Crystal  Case  Theory  Remark  Zn 2p core-level binding energy shift relative to the Zn average in the defect-free film [eV]
a-InGaZnO4 (low density, 4.75 g/cc)  Zn atom (neighbours O at 1.89, 1.90 and 1.97 Å; H at 1.84 Å; nearest metal Zn at 2.80 Å; 1.84 Å from the defect) at an O vacancy holding two H (charge +2; as one H on metal and a hydroxyl; the missing O was bonded to 1 In and 3 Zn; nearest metals Zn at 1.9 Å, In at 1.9 Å, Zn at 2.0 Å, Zn at 3.1 Å and Zn at 3.2 Å)  HSE06 ΔSCF on r2SCAN geometries  not checked against measurements; a learned potential made the glass; without the cell's charged background, about 0.2 eV higher per unit of positive charge  0.02